1. the reaction Ru(Me-amd)(CO)* → Ru(CO)* + Me-amd* on Ru(0001), Me-amd: N,N'-dimethylacetamidinate: harmonic transition-state theory on optB88-vdW//rev-vdW-DF2 (remark: the same calculation in rev-vdW-DF2 missed its lab check on barriers) log10 of the forward rate constant in s⁻¹ (200 °C) 8.0, log10 of the forward rate constant in s⁻¹ (300 °C) 8.9, log10 of the forward rate constant in s⁻¹ (400 °C) 9.5, log10 of the backward rate constant in s⁻¹ (300 °C, per site at unit coverages) 11.1